{"compound": "NiSe6Br2", "space_group": "No. 2", "method": "SG4", "remark": "doubtful", "electron effective mass m* [mₑ]": 0.90}
{"compound": "Sr2PtH4", "space_group": "No. 139", "method": "N12-SX", "electron effective mass m* [mₑ]": 0.34}
{"compound": "La2S2HF", "space_group": "No. 187", "method": "DFT-PBEsol", "electron effective mass m* [mₑ]": 0.43}
{"compound": "KScTe2", "space_group": "R-3m", "method": "DFT-PBEsol", "electron effective mass m* [mₑ]": 0.59}
{"compound": "ZrRuAl2", "space_group": "No. 216", "method": "DFT-PBEsol", "remark": "doubtful", "electron effective mass m* [mₑ]": 0.28}
{"compound": "MgZn4S5", "space_group": "R3m", "method": "DFT (r2SCAN)", "electron effective mass m* [mₑ]": 0.21}
{"compound": "BaZnOSe", "space_group": "No. 156", "method": "DFT (r2SCAN)", "electron effective mass m* [mₑ]": 0.21}
{"compound": "In4GeP2S", "space_group": "I-42m", "method": "mBEEF", "electron effective mass m* [mₑ]": 0.06}
{"compound": "In2GaAl2Sb5", "space_group": "No. 44", "method": "DFT-PBEsol", "remark": "doubtful: the gap is so narrow that the bands may be inverted", "electron effective mass m* [mₑ]": 0.03}
{"compound": "Na2LiN9", "space_group": "C2/m", "method": "DFT-PBEsol", "electron effective mass m* [mₑ]": 1.30}
{"compound": "MgHgZn2S4", "space_group": "No. 160", "method": "TASK", "electron effective mass m* [mₑ]": 0.26}
{"compound": "Sr4SSe3", "space_group": "P4/mmm", "method": "GLLB-SC", "remark": "doubtful", "electron effective mass m* [mₑ]": 0.43}
{"compound": "HgV2O6", "space_group": "No. 12", "method": "MS2", "remark": "doubtful", "electron effective mass m* [mₑ]": 4.71}
{"compound": "HfZrPtS6", "space_group": "No. 156", "method": "mBEEF", "electron effective mass m* [mₑ]": 0.69}
{"compound": "Sr2PbGeO4", "space_group": "Pmm2", "method": "DFT-PBEsol", "remark": "doubtful", "electron effective mass m* [mₑ]": 0.96}
{"compound": "RbScS2O8", "space_group": "P-3m1", "method": "DFT-PBEsol", "remark": "doubtful", "electron effective mass m* [mₑ]": 1.18}
{"compound": "MgGeTe2", "space_group": "No. 166", "method": "WC", "remark": "doubtful", "electron effective mass m* [mₑ]": 0.19}
{"compound": "MgPbP2", "space_group": "No. 122", "method": "GAM", "electron effective mass m* [mₑ]": 0.10}
{"compound": "CsMgAuSe2", "space_group": "No. 13", "method": "DFT-PBEsol", "remark": "doubtful: it relaxed to a cell whose proportions differ from the given one's by over 8%", "electron effective mass m* [mₑ]": 0.37}
{"compound": "Pb3SnTi2O9", "space_group": "No. 99", "method": "HISS", "electron effective mass m* [mₑ]": 0.51}
{"compound": "Ba2SeH2", "space_group": "No. 139", "method": "DFT-PBEsol", "electron effective mass m* [mₑ]": 0.45}
{"compound": "Na2TiTeO6", "space_group": "Fm-3m", "method": "mBEEF", "electron effective mass m* [mₑ]": 0.43}
{"compound": "K2NaAu3C6", "space_group": "No. 12", "method": "WC", "electron effective mass m* [mₑ]": 0.38}
{"compound": "MgZn3W4O16", "space_group": "No. 3", "method": "DFT (LDA)", "electron effective mass m* [mₑ]": 1.36}
{"compound": "CaInAlCl5F", "space_group": "No. 1", "method": "DFT-PBEsol", "remark": "doubtful", "electron effective mass m* [mₑ]": 0.99}
{"compound": "Rb2InScS4", "space_group": "No. 10", "method": "DFT (r2SCAN)", "electron effective mass m* [mₑ]": 0.44}
{"compound": "CsN3", "space_group": "No. 166", "method": "DFT-PBEsol", "electron effective mass m* [mₑ]": 0.83}
{"compound": "Pb2ZnO2Cl2", "space_group": "No. 12", "method": "DFT (LDA)", "electron effective mass m* [mₑ]": 0.40}
{"compound": "Pb3Zn2Se5", "space_group": "No. 160", "method": "r2SCAN+rVV10", "electron effective mass m* [mₑ]": 0.20}
{"compound": "Rb3TaTe2Po2", "space_group": "No. 42", "method": "r2SCAN+D3(BJ)-ATM", "electron effective mass m* [mₑ]": 0.88}
{"compound": "Rb2AuLiSe2", "space_group": "No. 12", "method": "hybrid DFT (HSE06)", "electron effective mass m* [mₑ]": 0.40}
{"compound": "In2GaAlSb3As", "space_group": "No. 1", "method": "r2SCAN-L", "electron effective mass m* [mₑ]": 0.03}